PET-OMAD-S (machine-learned potential) predicts that Cu3PS4 (space group P-43m) (remark: without LO-TO splitting) has a highest zone-center phonon of 442 cm⁻¹. Experimentally, Cu3PS4 (Pmn21) has a highest zone-centre phonon of 539 cm⁻¹ (298 K, A' mode, IR and Raman).
PET-OMat-S (machine-learned potential) gives Sc3GaAlN5 (space group R3m, #160) (-3% uniaxial strain along [0001]) an energy relative to the unstrained cell of 9.586 meV/atom and a uniaxial stress, positive in tension of -7.383 GPa.
MS0 predicts that ScIn2YN4 (space group C2/m) has a calculated smallest direct gap of 2.504 eV.
PBEsol predicts that Sr2TlTaO6 (space group Fm-3m, #225) has a formation energy of -2.4 eV per atom.
PBEsol gives Al3P2As (space group C222, #21) a longitudinal speed of sound in a polycrystal of 7.024 km/s, a transverse speed of sound in a polycrystal of 3.921 km/s and an elastic Debye temperature of 469.2 K.
vdW-DF-cx gives Mg2HfS3O (space group Cm, #8) a volume of 20 Å³ per atom.
PBEsol predicts that Li2SnF6 (space group P-31m) (remark: without LO-TO splitting) has a highest zone-center phonon of 550 cm⁻¹.
PBEsol gives Y2CuGa (space group Fm-3m, #225) (remark: doubtful: two programs disagree under PBEsol) an electron-phonon coupling constant λ of 0.801.
rev-vdW-DF2 predicts that Sn3SeS5 (space group R3, #146) has an electron effective mass of 0.40 electron masses.
PBEsol gives CdSc2ZrO (space group P4/mmm, #123) a resistivity times mean free path, ρλ (in the basal plane) of 17.39 10⁻¹⁶ Ω m², a resistivity times mean free path, ρλ (along c) of 13.28 10⁻¹⁶ Ω m², a Poisson's ratio (Hill average) of 0.243, a longitudinal speed of sound in a polycrystal of 6.019 km/s, a transverse speed of sound in a polycrystal of 3.508 km/s and an elastic Debye temperature of 450.2 K.
r2SCAN predicts that Ta2Si3C4Ge (space group I-4m2, #119) (-1.5% biaxial strain in the (110) plane) has a density of states within about 0.2 eV of the Fermi level of 0.523 states/eV per atom, an energy relative to the unstrained cell of 4.532 meV/atom and a mean in-plane stress, positive in tension of -3.641 GPa.
r2SCAN gives KBe4As3 (space group P4/mmm) a lattice constant a of 3.767 Å, a lattice constant c of 9.828 Å, a density of 3.571 g/cm³ and a mean distance to the nearest neighbour of 2.420 Å.